DFT results

formula; space group; case; method; remark; result
amorphous HfO2 with 6.7 OH per nm²; -; "reaction MeSH → SMe* + H* (by S-H scission; MeSH = methanethiol), 1.19 nm² cell"; r²SCAN+rVV10; "this method missed its lab check on barriers; one patch of a glass that a learned potential made; other bonds change too"; "surface reaction barrier starting from the adsorbed state 0.36 eV; transition-state energy relative to the separated reactants -0.50 eV"
the reaction Si2H6* + Cl* → SiH3SiH2* + HCl* on Si-terminated MnP-type RhSi(011) (axes b < a < c); -; -; r²SCAN+rVV10//rev-vdW-DF2; "not checked against measurements; an adsorbate has partly split"; reaction energy at infinite separation of the adsorbed species 0.28 eV
the reaction CH3C(C)CH2* → CH3C(C)CH* + H* on Mo(110); -; -; optB88-vdW//rev-vdW-DF2; the same calculation in rev-vdW-DF2 missed its lab check; barrier height from the adsorbed reactant to the transition state 0.48 eV
gas-phase dissociative electron attachment e⁻ + IMe → C4H5N2 (SMILES C[N+]1=[C-][N]C=C1) + CH3⁻; -; parent molecule: 1,3-dimethylimidazol-2-ylidene; PBE0-D3(BJ)//ωB97X-D3(BJ); not checked against measurements; thermochemical threshold at 0 K 3.21 eV
reaction of the F⁻ anion with Ge(GeH3)2(OH)–SiH3 (model compound for SiGe) that cleaves the Ge–Si linkage in water; -; 3 further explicit waters, etchant at 1 mol/L, direct path with no adduct; ωB97M-V/C-PCM//B3LYP-D4; "this method missed its lab check; no saddle was found, so a constrained structure stands in for it"; ΔG(TS1) vs. separated reactants (Ge-F forms, Ge-Si breaks, 25 °C) 133.3 kJ/mol
α-cristobalite SiO2(101) with 4.9 single silanols per nm²; -; "etch step (*O)2SiF2 + CH3F(g) → (*O)SiF3 + *OCH3 (CH3F breaking the Si-O back bond; once the site has reacted with 1 HF), 1.63 nm² cell"; transition-state theory on r²SCAN+rVV10; this method missed its lab check on barriers; "base-10 logarithm of the reaction rate in s⁻¹ per unoccupied site, starting from the gaseous reactant at 1 Torr and 25 °C -33.4; base-10 logarithm of the reaction rate in s⁻¹ per unoccupied site, starting from the gaseous reactant at 1 Torr and 250 °C -18.3; base-10 logarithm of the reaction rate in s⁻¹ per unoccupied site, starting from the gaseous reactant at 1 Torr and 600 °C -10.0; log base 10 of the per-second reaction rate constant of the adsorbed species at 25 °C -30.6; log base 10 of the per-second reaction rate constant of the adsorbed species at 250 °C -12.6; log base 10 of the per-second reaction rate constant of the adsorbed species at 600 °C -3.0"
monoclinic (P21/c) HfO2 with Bi on 12.5% of the cation sites and compensating vacancies on 3.12% of the O sites; -; stress-free, one quasi-random Hf28Bi4O62 cell; DFT-LDA; -; "εr^S (static, mean) 19.3; lowest principal static κ at fixed strain 16.2; intermediate principal component of the static permittivity tensor (clamped) 19.4; maximum principal value of the clamped static dielectric tensor (constant strain) 22.3"
amorphous InGaZnO4 with a low mass density of 5.53 g cm⁻³; -; "In atom (neighbours O at 2.00, 2.08, 2.14, 2.15 and 2.65 Å; nearest metal In at 3.11 Å; 4.82 Å from the defect) at an O vacancy (charge +1; the missing O was bonded to 2 Ga and 3 Zn; nearest metals Ga at 1.6 Å, Zn at 2.3 Å, Zn at 2.4 Å, Ga at 2.4 Å and Zn at 2.4 Å)"; r2SCAN meta-GGA; "not checked against measurements; a learned potential made the glass; this method's Ga and In couplings were 30 to 70% too small in two measured radicals; the isotropic part lacks core polarization; this form is never the stable one in HSE06"; "isotropic part of the ¹¹⁵In hyperfine tensor 68.1 MHz; ¹¹⁵In HFCC (smallest-magnitude principal component) 67.1 MHz; ¹¹⁵In A-tensor principal value (middle by absolute value) 67.3 MHz; A_max(¹¹⁵In) (hyperfine principal value of largest magnitude) 70.0 MHz"
zinc-blende Si0.5Ge0.5; F-43m, No. 216; Si_i defect, an ordered alloy, charge -1, spin 1/2, about C1 symmetry, nucleus: Si with 4 Ge at 2.38 to 2.40 Å, 5.17 Å from the atom with the most spin, the higher in isotropic coupling's size of 2 such; PBEsol on HSE06 geometries; "the state is in doubt; probably depends on the cell's size; the isotropic part lacks core polarization"; "isotropic ²⁹Si hyperfine parameter A_iso -42.9 MHz; ²⁹Si anisotropic hyperfine parameter b (with A∥ = a + 2b) -0.49 MHz"
the gas-phase reaction S(OtBu)2 → S(OtBu) + OtBu; -; -; a collision-limit estimate on CCSD(T)//PBE0-D3(BJ); not checked against measurements; "upper limit of log10 k∞ (k∞ in s⁻¹) at 200 °C -9.7; upper limit of log10 k∞ (k∞ in s⁻¹) at 300 °C -4.4; upper limit of log10 k∞ (k∞ in s⁻¹) at 400 °C -0.7"
gaseous MoMe(CO)2; -; name: dicarbonyl(methyl)molybdenum; ωB97M-V//ωB97X-D3(BJ); "not checked against measurements; a ground state's spin is unsure"; "electron affinity (adiabatic) 1.53 eV; vertical detachment energy (VDE) of the anion 2.37 eV"
gas-phase reaction HCl + Si(OCH3)(OSiH3)3 → CH3OH + SiCl(OSiH3)3; -; "second reactant: a molecular model of a methoxy group; surface modeled: silica"; transition-state theory with Eckart tunneling on PW6B95-D3(BJ)//ωB97X-D3(BJ); not checked against measurements; "log10(k∞/cm³ molecule⁻¹ s⁻¹) at 100 °C -24.9; log10(k∞/cm³ molecule⁻¹ s⁻¹) at 200 °C -22.7; log10(k∞/cm³ molecule⁻¹ s⁻¹) at 300 °C -21.2; log10(k∞/cm³ molecule⁻¹ s⁻¹) at 400 °C -20.2"
native cobalt oxide, modelled as wurtzite CoO(0001) with 5.7 bridging OH/nm²; -; reaction O-H* + Mo(NMe2)4 → O-Mo(NMe2)3* + HNMe2 (Mo(NMe2)4 = tetrakis(dimethylamido)molybdenum), 1.40 nm² cell, gas at 10 Pa; transition-state theory on r²SCAN+rVV10; not checked against measurements; "Ea for desorption of the gaseous product (Arrhenius, 250 °C) 0.70 eV; log10(A_des / s⁻¹) for the gaseous product at 250 °C 18.5; log10 of the desorption rate constant of the gaseous product in s⁻¹ at 250 °C 11.8"
CaCuIn2; Cmcm; r2SCAN structure, axes a < c < b; r2SCAN meta-GGA; -; "areal ballistic conductance for transport normal to the (001) plane 0.356 ×10¹⁵ S/m²; areal ballistic conductance for transport normal to the (100) plane 0.420 ×10¹⁵ S/m²; areal ballistic conductance for transport normal to the (010) plane 0.331 ×10¹⁵ S/m²; areal ballistic conductance for transport normal to the (110) plane 0.420 ×10¹⁵ S/m²; areal ballistic conductance for transport normal to the (101) plane 0.413 ×10¹⁵ S/m²; areal ballistic conductance for transport normal to the (011) plane 0.367 ×10¹⁵ S/m²"
clean (111) surface of aluminum; -; "Cl atom (bonded to Al of the surface; Cl-surface Al 2.18 Å) of the adsorbed product of the step MoO2Cl* → MoO2* + Cl* (earlier: MoO2Cl2 dissociates at its bond to Cl), coverage 0.91 per nm²"; RPBE ΔSCF on r²SCAN+rVV10 geometries; "its lab check passed, but had no case like this; the product may have lower forms"; binding energy of the Cl 2p3/2 photoemission line (zero at the Fermi level, calibrated using one measured line) 198.11 eV
C; Fd-3m; interstitial Al, charge -1, no free-carrier scattering, 1e20 defects/cm³; HSE06 (partly with r²SCAN force constants) + T-matrix and Boltzmann transport; "the same calculation in r2SCAN missed its lab check on dopants that give free carriers; from a small supercell, whose images affect the defect strongly"; "relative reduction in κph (300 K) 78 %; defect-induced thermal resistivity at 300 K 1.4 m K/kW"